amorphous mixed oxide of indium, gallium and zinc in the atomic proportions 5:1:3, O atom (neighbours Ga at 1.83 Å (which has 5 O), In at 2.10 Å (5 O), In at 2.16 Å (4 O); 3.34 Å from the defect) at an O vacancy (charge 0; the missing O was bonded to 3 In and 1 Zn; nearest metals In at 1.7 Å, In at 1.8 Å, In at 2.7 Å, Zn at 2.7 Å and In at 3.6 Å) / LAK ΔSCF on r2SCAN geometries (remark: not checked against measurements; a learned potential made the glass) / ΔBE(O 1s) relative to the O mean in the defect-free film: -0.26 eV
Cu (Fm-3m), Al-O pair (Al on Cu's site and interstitial O), 108-site supercell, 1.73 Å apart, sharing no host neighbours, O beside 3 Cu / r2SCAN meta-GGA / shortest oxygen-copper distance: 1.88 Å
hydroxylated monoclinic HfO2(-111) surface (2.3 terminal OH/nm², 2.3 bridging OH/nm²), N atom (bonded to 2 C and Hf; accepting an H bond from O) of intact adsorbed Hf(NEtMe)4, surface coverage 0.76 nm⁻² / r2SCAN ΔSCF on r2SCAN+rVV10 geometries (remark: not checked against measurements) / XPS chemical shift of N 1s referenced to N bonded to 2 C and one Hf in TEMAHf vapor: -0.18 eV / initial-state contribution to the N 1s core-level shift relative to N bonded to 2 C and Hf in gas-phase Hf(NEtMe)4: 0.92 eV / N 1s final-state shift vs. N bonded to 2 C and Hf in TEMAHf vapor: -1.10 eV
InGaZnO4 (amorphous, quench rate = 270 K/ps), O atom (bonded to 1 In, 2 Ga and 1 Zn; 3.58 Å from the defect) at interstitial H (charge +1; as a hydroxyl; nearest metals Ga at 2.3 Å, Ga at 2.5 Å, In at 3.2 Å, Ga at 3.4 Å and In at 3.5 Å) / r2SCAN meta-GGA (remark: such values missed their lab check; a learned potential made the glass; includes a lasting rearrangement of the glass) / ¹⁷O quadrupole coupling constant (C_Q): -1.52 MHz / asymmetry parameter of the nuclear quadrupole interaction: 0.23
CaF2 (Fm-3m), vacancy of F, in its lowest form at each charge / DD-r2SCAN (remark: not checked against measurements) / one third of the trace of the isotropic elastic dipole tensor, Tr(P)/3, in the -1 charge state with the Fermi energy at the valence-band edge (positive if the defect expands the lattice): 5.4 eV
bare Mo(110), reaction BuPO3H2 → C4H10O3P* + H* (by C-H scission; BuPO3H2 = butylphosphonic acid), 1.12 nm² cell / RPBE//r2SCAN+rVV10 (remark: r2SCAN+rVV10 missed its lab check on barriers) / reaction barrier from the adsorbed state: 1.10 eV / TS energy relative to separated reactants: 0.78 eV
Ge_Se in free-standing puckered monolayer GeSe / r2SCAN+rVV10 (remark: depends on the cell's size; an unsure charge correction; such values missed their lab check) / E(2+/+) - E_VBM: -0.69 eV / E_CBM - E(2+/+): 2.30 eV / defect level ε(+2/+1) with respect to the vacuum level: -5.68 eV
amorphous In-Ga-Zn oxide (In:Ga:Zn = 10:1:1), In atom (bonded to 4 O; to 5 O without the defect; 3.04 Å from the defect) at an O vacancy (charge 0; the missing O was bonded to 4 In; nearest metals In at 2.0 Å, In at 2.0 Å, In at 2.5 Å, In at 3.0 Å and Zn at 3.4 Å) / r2SCAN meta-GGA (remark: not checked against measurements; a learned potential made the glass; it may ionize in a larger cell; with the core hole its sign may differ) / initial-state In 1s core-level binding energy shift relative to the In average in the defect-free film: 0.42 eV / initial-state chemical shift of the In 1s XPS binding energy from the same atom's defect-free value: 0.06 eV
polar orthorhombic (Pca21) Hf0.5Zr0.5O2 with Ni on 9.38% of the cation sites and compensating vacancies on 4.69% of the O sites, unstressed, one Zr15Hf14Ni3O61 special quasi-random structure, single-domain, long axis labelled 1, positive 3 along the polarization relative to the fluorite parent phase / r2SCAN meta-GGA (remark: not checked against measurements) / piezoelectric charge constant d33: -1.6 pm/V / piezoelectric charge constant d31: -0.3 pm/V / piezoelectric charge constant d32: -1.7 pm/V / piezoelectric charge constant d15: 0.5 pm/V / piezoelectric charge constant d24: 16.3 pm/V / d33,f of a substrate-clamped film along the c axis: -2.32 pm/V
gas-phase reaction VEt4 → VEt3 + Et / PBE0-D3(BJ) / reaction enthalpy for bond cleavage at 298 K: 186.3 kJ/mol / reaction entropy change at 298 K, 1 bar: 187 J/(mol K)
amorphous mixed oxide of indium, gallium and zinc in the atomic proportions 4:2:3, Ga atom (bonded to 4 O; 2.43 Å from the defect) at interstitial H (charge -1; as a hydroxyl; nearest metals Ga at 2.4 Å, Zn at 2.5 Å, Ga at 2.8 Å, Ga at 2.9 Å and In at 3.0 Å) / r2SCAN meta-GGA (remark: such values missed their lab check; a learned potential made the glass; it may ionize in a larger cell; metals trap two of the electrons, and in HSE06 such forms are almost never as stable as charge +1; includes a lasting rearrangement of the glass) / nuclear quadrupole coupling constant C_Q of ⁷¹Ga: 8.6 MHz / asymmetry parameter of the nuclear quadrupole interaction: 0.50
clean RuAl(110), F atom (bonded to C; one of 2 alike) of intact adsorbed CF2, surface coverage 1.00 nm⁻² / PBEsol ΔSCF on r2SCAN+rVV10 geometries (remark: its lab check passed, but had no case like this; at best metastable, as a reacted form is lower) / binding energy E_b of the fluorine 1s level with respect to the Fermi energy after calibration to one experimental line: 685.34 eV
bare Ir(111), O atom (bonded to 2 H, and to Ir of the surface) of intact adsorbed H2O, coverage 0.98 per nm² / r2SCAN ΔSCF on r2SCAN+rVV10 geometries / binding energy E_b of the oxygen 1s level with respect to the Fermi energy after calibration to one experimental line: 533.13 eV
bare W(110) surface, ordered monolayer of the carboxylic acid C12H24O3 (R-COOH → RCOO* + ½ H2, R = 11-hydroxyundecyl), grafting density 3.54 molecules/nm², 1 per simulation cell / BEEF-vdW on rev-vdW-DF2 geometries (remark: not checked against measurements; a carboxylate has bent over, and binds through its carbon too) / monolayer formation energy per molecule from the uncoated substrate and the vapor (negative values favorable): -2.38 eV
Pd_3 adsorbed on a 2D h-BN monolayer, no chemical reaction with the support / rev-vdW-DF2 (remark: the same calculation in r2SCAN+rVV10 missed its lab check) / energy of the heaped or upright form less the flat-lying form: -0.36 eV
alpha-quartz O2Si (P3221), C–N complex (CO–NO), C1-symmetric defect with net charge +1 / HSE06 at r2SCAN's lattice / bond length r(C–N) in the defect centre: 1.323 Å